Calculated properties

| Crystal | Case | Theory | Remark | Cu 2p3/2 core-electron binding energy (CEBE) from E$_{F}$ on a scale anchored to one measured line [eV] | XPS chemical shift of Cu 2p3/2 from the substrate component [eV] |
|---|---|---|---|---|---|
| Cu(111) (clean surface) | surface Cu atom (bonded to 9 Cu, and to 2 C of the adsorbate; 0.1 Å above the adsorbate-free surface's top heavy atom; one of 2 alike) beside intact adsorbed CpH, 1.14 nm⁻² coverage | PBEsol ΔSCF on r²SCAN+rVV10 geometries | its lab check passed, but had no case like this | 932.88 | 0.07 |